First-principles data

Compound & Symmetry & System & Theory & Remark & Result \\
\hline
Si2CN4 & Aea2 & P on C's site & r2SCAN & - & number of singly occupied orbitals in the +1 charge state 0.0; number of singly occupied orbitals in the 0 charge state 1; number of singly occupied orbitals in the -1 charge state 0.0 \\
CaF2 & Fm-3m & As on Ca's site & r2SCAN & a lower state may be missing & number of singly occupied orbitals in the -5 charge state 0.0 \\